Simulation summary

crystal  system  method  remark  stable charge state at the VBM of GaN [e]  thermodynamically stable charge state at EF = E_CBM in GaN [e]
vacant N site near the interface of Si3N4 on both polar faces of GaN  6.0 Å into the GaN from interface 2 (N-face (000-1) GaN against Si3N4), site bonded to 4 Ga  r²SCAN  one site in one model; shallow levels aren't counted  1  0.00